Simulation summary

β-Si<sub>3</sub>N<sub>4</sub>(0001) surface terminated with 6.0 OH and 6.0 NH per nm², band of the antisymmetric C-H stretch of CH3 bonded to N (the lower in wavenumber of 2 such; 9 modes per cell) at the reacting site after the step O-H* + Hf(NMe2)4 → O-Hf(NMe2)3* + HNMe2, slab model with a cell area of 1.5 nm² by r2SCAN+rVV10 (remark: such values missed their lab check in r2SCAN+rVV10; the product may have lower forms) => harmonic vibrational frequency (intensity-weighted average) 3010 cm⁻¹, anharmonic frequency (Morse estimate) 2879 cm⁻¹, harmonic frequency ω of the deuterated analog (D for H) 2229 cm⁻¹